Calculated properties

Crystal & System & Functional & Remark & Result \\
\hline
the reaction AlCl3* → AlCl2* + Cl* on Al/Co-terminated CoAl(110) precovered with 14.3 Al per nm² & 0.91 nm² cell & rev-vdW-DF2 & this method missed its lab check on clean surfaces' barriers & E$_{TS}$ − E$_{IS}$, with the adsorbed reactant as initial state 0.15 eV; E$_{TS}$ − E(gas-phase reactant) -2.19 eV \\
homogeneous gas-phase protolytic reaction between BBrI$_{2}$ and HI producing BI$_{3}$ and HBr & - & transition-state theory with Eckart tunneling on PBE0-D3(BJ)//ωB97X-D3(BJ) & the same calculation in ωB97M-V missed its lab check on rates & log10 k at 100 °C (high-pressure limit, k in cm³ molecule⁻¹ s⁻¹) -23.4; log10 k at 200 °C (high-pressure limit, k in cm³ molecule⁻¹ s⁻¹) -21.3; log10 k at 300 °C (high-pressure limit, k in cm³ molecule⁻¹ s⁻¹) -20.0; log10 k at 400 °C (high-pressure limit, k in cm³ molecule⁻¹ s⁻¹) -19.0 \\
amorphous Ga-Zn oxide (Ga:Zn = 2:1) & Ga atom (bonded to 4 O and 1 H; to 4 O without the defect; 1.75 Å from the defect) at an O vacancy holding one H (charge -1; as H on metal; the missing O was bonded to 2 Ga and 2 Zn; nearest metals Ga at 1.8 Å, Zn at 2.1 Å, Zn at 2.1 Å, Ga at 2.4 Å and Ga at 3.3 Å) & DFT (r2SCAN) & not checked against measurements; a learned potential made the glass; metals trap two of the electrons; includes a lasting rearrangement of the glass; without the cell's charged background, about 0.2 eV higher per unit of positive charge; with the core hole its sign may differ & Ga 1s BE shift (initial state only) vs. mean Ga BE of the defect-free film -0.19 eV; ΔE$_{B}$(Ga 1s, initial state) with respect to the same site in the defect-free cell -0.01 eV \\
second transition structure for hydrolytic Si-N bond cleavage by aqueous H$_{3}$O⁺ in the Si(OH)$_{3}$-NHSi(NH$_{2}$)$_{3}$ cluster model of silicon nitride & 3 further explicit waters, etchant at 1 mol/L, associative path; at this point: H transfer & ωB97M-V/SMD//B3LYP-D4 & - & Wiberg bond index (WBI) for the Si-N bond to the departing group 0.41; charge of the central Si in Knizia's intrinsic atomic orbital scheme 1.86 e; IAO charge on the leaving N -0.95 e \\
wurtzite AlN with Mg on 8.33% of the cation sites and Hf on 8.33% of the cation sites & (0001) film at +2% biaxial strain, one quasi-random Al40Mg4Hf4N48 cell, uniform polarization reversal through the layered hexagonal structure & DFT-LDA & not checked against measurements & polarisation switching barrier 160.4 meV per formula unit; reaction energy of polarization switching, E$_{final}$ − E$_{initial}$, without dopant rearrangement 1.4 meV per formula unit; P$_{s}$ = ΔP/2 along the c axis 112.5 μC/cm² \\
gas-phase negative ion formation via e⁻ + SbCl$_{2}$(NiPr$_{2}$) → SbCl(NiPr$_{2}$) + Cl⁻ & - & ωB97M-V//ωB97X-D3(BJ) & not checked against measurements & thermochemical threshold at 0 K -0.07 eV \\
ZnSe (F-43m) with Cu on 6.25% of the Zn sites (1.4×10²¹ cm⁻³) & periodic array of neutral dopants, at the undoped r2SCAN lattice, no spin-orbit coupling & DFT (r2SCAN) & not checked against measurements; the band is ill-defined at some k-points & retained spectral weight (unfolded band, Fermi surface) 56 %; proportion of the band's wavefunction weight on Cu sites at E = E$_{F}$ 33 %; projection of the pristine host band onto the atom the dopant replaces, at the Fermi surface 1.4 % \\
a-In–Ga–Zn–O with cation ratio In:Ga:Zn = 2:1:2 & metal with a share of the trapped electrons at interstitial H (charge -1; with two electrons trapped on metals) & LAK ΔSCF on r2SCAN geometries & not checked against measurements; a learned potential made the glass; most sites may ionize in a larger cell; some sites aren't minima in HSE06; most sites include a lasting rearrangement of the glass; most sites are probably less stable than at charge +1 & 1-sigma scatter of the In 3d core-electron binding energy shift (ΔCEBE) across 34 sites where the atom concerned is indium 0.26 eV \\